We ran WC on a (111)-oriented Mn<sub>3</sub>Rh surface [Pm-3m] (8.2-Å-thick slab) and found that its N(E) within ~0.2 eV of E<sub>F</sub> is 1.349 states/eV per atom.
We ran MVS on a (101)-oriented CuAl2-type dichromium boride surface (6.5-Å-thick slab) and found that its N(E) within ~0.2 eV of E<sub>F</sub> is 0.914 states/eV per atom.
When a (100)-oriented RuCo<sub>2</sub>Ni<sub>2</sub> surface [C2/m] (10.8-Å-thick slab) is calculated with optPBE-vdW, the N(E) within ~0.2 eV of E<sub>F</sub> is 1.594 states/eV per atom, the spin polarization ratio near the Fermi energy is -26.35 % and the largest local magnetic moment (spin contribution) is 1.545 μB.
When the (11-20) surface of Pd2AsTe [P-6m2] (9.9 Å film) is calculated with DFT (r2SCAN) (remark: doubtful), the N(E) within ~0.2 eV of E<sub>F</sub> is 0.495 states/eV per atom.
When a (11-20)-oriented AgCu surface [R-3m] (8.3-Å-thick slab) is calculated with WC (remark: doubtful), the N(E) within ~0.2 eV of E<sub>F</sub> is 0.321 states/eV per atom.
We ran DFT (PBEsol) on the (11-20) surface of Ir3Pt [R-3m] (4.1 Å film) and found that its N(E) within ~0.2 eV of E<sub>F</sub> is 2.086 states/eV per atom.
When a (110)-oriented TaMn<sub>2</sub>Ge surface [Fm-3m] (4.2-Å-thick slab) is calculated with DFT (PBEsol), the N(E) within ~0.2 eV of E<sub>F</sub> is 0.895 states/eV per atom, the spin polarization ratio near the Fermi energy is -19.01 % and the largest local magnetic moment (spin contribution) is 1.813 μB.
When a (101) film of TaAu (about 8 Å thick ({221} on the underlying cubic axes)) is calculated with hybrid DFT (HSE06), the N(E) within ~0.2 eV of E<sub>F</sub> is 0.414 states/eV per atom.
When an isolated sheet of In2SSeTe [Cm] (3L) is calculated with rVV10, the N(E) within ~0.2 eV of E<sub>F</sub> is 0.170 states/eV per atom.
When a (100)-oriented ZrNbGa surface [P4/nmm] (5.7-Å-thick slab) is calculated with hybrid DFT (HSE06), the N(E) within ~0.2 eV of E<sub>F</sub> is 0.736 states/eV per atom.
When the (100) surface of Sc2Cu2In [P4/mbm] (14.3 Å film) is calculated with hybrid DFT (HSE06), the N(E) within ~0.2 eV of E<sub>F</sub> is 0.653 states/eV per atom.
When a (10-10)-oriented Ta<sub>2</sub>VFe<sub>3</sub> surface [P6<sub>3</sub>/mmc] (4.2-Å-thick slab) is calculated with DFT (PBEsol), the N(E) within ~0.2 eV of E<sub>F</sub> is 1.677 states/eV per atom, the spin polarization ratio near the Fermi energy is -8.81 % and the largest local magnetic moment (spin contribution) is 1.946 μB.
We ran DFT-LDA on the (11-20) surface of KTiS2 [R3m] (3.5 Å film) (remark: doubtful: the cell's symmetry or starting geometry may have kept it from a lower structure) and found that its N(E) within ~0.2 eV of E<sub>F</sub> is 1.267 states/eV per atom.
When a (100) film of SrScIn (about 7 Å thick (on the ordered crystal's own axes), with Al for the outermost In) is calculated with DFT-LDA, the N(E) within ~0.2 eV of E<sub>F</sub> is 1.137 states/eV per atom.
When the (100) surface of NbMoO4 [I-4m2] (6.0 Å film) is calculated with HSE12s+SOC, the N(E) within ~0.2 eV of E<sub>F</sub> is 0.198 states/eV per atom.
We ran rev-vdW-DF2 on a (110)-oriented B2 LiTl surface (12.1-Å-thick slab) (remark: doubtful) and found that its N(E) within ~0.2 eV of E<sub>F</sub> is 0.381 states/eV per atom.